Calculations on an Ag_Si center in α-Si3N4 in P31c (6c site, 4-fold coordinated by nitrogen, average site–N distance 1.74 Å) with r2SCAN yield a closest silver–nitrogen distance, charge state -2 of 2.04 Å, a distance of the Ag atom from the lattice site, charge -2 of 0.25 Å, a closest silver–nitrogen distance, charge state -3 of 2.08 Å and a distance of the Ag atom from the lattice site, charge -3 of 0.69 Å.
Calculations on freestanding monolayer h-BN with Ag substituted at the B site with HSE06 (remark: such sites, shapes and spins missed their lab check) yield a nearest-neighbor distance of the Ag atom (to N) in the -1 charge state of 2.08 Å, a Bader charge of the Ag atom in charge state -1 of 0.68 e, a total magnetic moment (spin only) in charge state -2 of 0.0 μ_B, a nearest-neighbor distance of the Ag atom (to N) in the -2 charge state of 2.21 Å and a Bader charge of the Ag atom in charge state -2 of 0.49 e.